First-principles data

With transition-state theory on rev-vdW-DF2//r2SCAN+rVV10, we obtain for the reaction Mo(cht)(CO)3 → Mo(cht)(CO)2* + CO* (Mo(cht)(CO)3 = tricarbonyl(cycloheptatriene)molybdenum) at a full inhibitor layer of 3-hexyne (bound by hexyne → C6H9* + ½ H2; 3.4 per nm²), less one molecule per cell, on W(110) (clean surface) (lateral cell area 1.48 nm², under 10 Pa of gas) (remark: not checked against measurements; a spectator ligand has slipped on or left its metal; from a constrained structure, not a true saddle; the rate leaves out the wait in a deeper state, so may be far too fast; the top may be a constrained point on the way into the layer; with estimated vibrations) a base-10 logarithm of the reverse rate coefficient in s⁻¹ at 250 °C of -8.8.